Formula  System  Theory  d_min(F-Mo) at the F solute [Å]  QTAIM charge of the F solute [e]  Fluorine solute atomic volume from Voronoi analysis [Å^3]
F at the Σ5 symmetric tilt grain boundary with [001] tilt axis and (210) GB plane in bcc Mo  optimal segregation site, A = 0.89 nm² per solute atom  r²SCAN  2.24  -0.82  14.6